Task: estimate the r²SCAN result for RbHS (rubidium hydrogen sulfide) [Cmcm] (at a pressure of 3 GPa).
Answer: longest Rb–neighbour distance in the first coordination sphere 3.361 angstrom and relative volume change -17.00 %

Task: estimate the r²SCAN result for Rb2AcBiS4 [P2/m] (at a pressure of 6 GPa).
Answer: longest Rb–neighbour distance in the first coordination sphere 3.244 angstrom and relative volume change -11.03 %

Task: estimate the r²SCAN result for RbSnInBr4Cl2 [C2] (-2.4% isotropic strain within the (001) plane).
Answer: longest Rb–neighbour distance in the first coordination sphere 3.498 angstrom and strain perpendicular to the (001) plane 3.844 %

Q: What does r²SCAN give for Rb2NaRhI4Br2 [C2/m] (at a pressure of 1 GPa)?
A: The longest Rb–neighbour distance in the first coordination sphere is 3.924 angstrom and the relative volume change is -9.032 %.

Q: What does r²SCAN give for CsRbK2Cd4As4 [C2/m] (-1.2% uniaxial strain along [001])?
A: The longest Rb–neighbour distance in the first coordination sphere is 3.882 angstrom and the average transverse strain is 0.346 %.

Task: estimate the r²SCAN result for K3RbGe2As4 [Cm] (-1% [100] uniaxial strain).
Answer: longest Rb–neighbour distance in the first coordination sphere 3.659 angstrom and average transverse strain 0.242 %

Task: estimate the r²SCAN result for CsRb2InBr4 [P2/m] (+2.4% [010] uniaxial strain).
Answer: longest Rb–neighbour distance in the first coordination sphere 3.538 angstrom and average transverse strain -0.908 %

Task: estimate the r²SCAN result for KRbTl2O2 [Cm] (-2.4% isotropic strain within the (010) plane).
Answer: longest Rb–neighbour distance in the first coordination sphere 2.787 angstrom and strain perpendicular to the (010) plane 1.355 %

Q: What does r²SCAN give for Rb2NaInI4 [P2/m] (+1.5% isotropic strain within the (100) plane)?
A: The longest Rb–neighbour distance in the first coordination sphere is 3.753 angstrom and the strain perpendicular to the (100) plane is -1.826 %.

Task: estimate the HSE06 result for CsRbTe2 [Pmc2_1] (-2% isotropic strain within the (001) plane).
Answer: longest Rb–neighbour distance in the first coordination sphere 4.167 angstrom

Q: What does HSE06 give for CsRbLi4BiSb [Pmm2] (at a pressure of 4 GPa)?
A: The longest Rb–neighbour distance in the first coordination sphere is 3.845 angstrom and the relative volume change is -16.20 %.

Q: What does r²SCAN give for RbCdIrBr4Cl2 [C2] (+1.2% isotropic strain within the (100) plane)?
A: The longest Rb–neighbour distance in the first coordination sphere is 3.559 angstrom and the strain perpendicular to the (100) plane is -1.167 %.

Q: What does r²SCAN give for RbNaMgO2 [C2/c] (+3% isotropic strain within the (001) plane)?
A: The longest Rb–neighbour distance in the first coordination sphere is 3.314 angstrom and the strain perpendicular to the (001) plane is -1.914 %.